Computed values

We ran r2SCAN on ordered In₀.₆Ga₀.₄Sb (Cm) (-2.4% uniaxial strain along [100]) and found that its longest distance from Ga to its first shell of neighbours is 2.698 Å. When ScGa2AlO6 (Cm) (+1.5% biaxial strain in the (100) plane) is calculated with PBE, the longest distance from Ga to its first shell of neighbours is 1.985 Å and the strain normal to the (100) plane is -0.901 %.